First-principles data

ordered CaMnGe0.125Si0.875O4 [Cm]
functional: hybrid DFT (HSE06)
net magnetic moment μ: 0.00 μ_B/atom

As4Se4 (arsenic monoselenide) [P2_1/c]
functional: hybrid DFT (HSE06)
theoretical direct band gap: 2.15 eV

YPdGa [Pnma], neutral gallium vacancy (V_Ga)
functional: DFT (r2SCAN)
net moment change per monovacancy (ΔM_vac): 0.00 μ_B

AsSe2 [C2], (20-3) facet
functional: r2SCAN+D4
surface energy γ: 0.46 J m⁻²

In3AlAs4 [I-42m], (102) surface
functional: RPBE
remark: relaxed again to a volume 8% larger than its try's
ΔE_H (RPBE): 0.61 eV

layered perovskite K2SrTa2O7
functional: DFT (r2SCAN)
mass per unit volume: 6.16 g/cm³
energy relative to the most stable decomposition products: -44 meV atom⁻¹
cohesive energy (E_coh): 6.26 eV per atom

BeSi12O24 [P1], no spin
functional: DFT (r2SCAN)
atomic volume: 17.8 Å^3/atom

TiPtAl [P63/mmc], (11-24) surface
functional: DFT (PBEsol)
surface energy γ: 1.94 J m⁻²

Sr3Ta4O12 [Im-3m]
functional: DFT (r2SCAN)
K0: 193 GPa

NiTe [R-3m]
functional: r2SCAN+rVV10
interlayer slip barrier per unit area: 10.12 meV/Å^2
interlayer slip barrier (harder-to-shear interface if there are two): 10.12 meV/Å^2

Nowotny–Juza lithium zinc arsenide
functional: hybrid DFT (HSE06)
ΔEf: -0.62 eV per atom

V6MnGe [Pm-3]
functional: DFT (r2SCAN)
atomic volume: 13.1 Å^3/atom

CdIn2GeN4 [I-42m]
functional: a fit to the RPA's screening (on r2SCAN's bands)
inverse range of the dielectric screening: 1.35 Å⁻¹

Tb3NiSi2 [Pnma]
functional: DFT (r2SCAN)
remark: 4f levels left out
theoretical VBM–CBM gap: 0.00 eV

SrCa26F54 [Fm-3m]
functional: DFT (r2SCAN)
atomic volume: 13.5 Å^3/atom

CaPbTe2 [R-3m]
functional: hybrid DFT (HSE06)
theoretical direct band gap: 2.04 eV
theoretical Eg^SOC: 1.16 eV